1. tetragonal WGe2 (tungsten digermanide) [I4/mmm, No. 139], Hf_W, 1 in 9: LDA (remark: doubtful: it includes the strain energy of another functional's geometry) substitutional energy -1.3 eV
2. hexagonal HfW2 [P63/mmc, No. 194], Mn_W (6-fold site), 1 in 24: PET-OMat-S (machine-learned potential) substitutional energy -0.1 eV
3. tetragonal Li2MgGeTe4 [I-4, No. 82], I_Te, 1 in 16: GGA-PBEsol (remark: doubtful) substitutional energy -0.3 eV
4. hexagonal Ti10Al3Sb3 [P-62m, No. 189], Sn_Sb, 1 in 6: r²SCAN substitutional energy 0.6 eV
5. triclinic ordered InP0.5Sb0.5 [P-1, No. 2], Te_P (6-fold site), 1 in 9: AM05 (remark: doubtful: it includes the strain energy of another functional's geometry) substitutional energy -0.4 eV
6. Pt3In2 [P63/mmc], Mg substituting for In (site 1 of 3), 1 in 16: r²SCAN substitutional energy -0.3 eV
7. YAg8Al4 [C2/m], Cu substituting for Ag (12-fold site), 1 in 16: GGA-PBEsol substitutional energy 0.0 eV
8. cubic MoIr7 [Fm-3m, No. 225], Ni_Ir (next to 10 Ir and 2 Mo), 1 in 28: r²SCAN+rVV10 substitutional energy 0.5 eV
9. hexagonal Y5NiPb3 [P63/mcm, No. 193], Co_Ni, 1 in 4: GGA-PBEsol substitutional energy 0.5 eV
10. tetragonal YGaAl6N8 [P-42m, No. 111], Sc_Y, 1 in 4: GGA-PBEsol substitutional energy -1.2 eV
11. tetragonal La4SnSe3 [I4/mmm, No. 139], Sb_Sn, 1 in 4: MACE-MPA-0 (machine-learned potential) substitutional energy -0.9 eV
12. Ba2InSbO6 [Fm-3m], Ga substituting for In, 1 in 4: GGA-PBEsol substitutional energy -0.2 eV
13. cubic Y4IrIn [F-43m, No. 216], Co_Ir, 1 in 4: HSE substitutional energy 2.6 eV
14. M-YTaO4 [C2/c], Fe substituting for Ta, 1 in 4: HSE substitutional energy 8.5 eV
15. tetragonal MgPt5As [P4/mmm, No. 123], Li_Mg, 1 in 4: OFR2 substitutional energy 1.1 eV
16. trigonal Hf3Ta2NbC6 [P3m1, No. 156], Sc_Ta (site 1 of 2), 1 in 6: r²SCAN substitutional energy -0.6 eV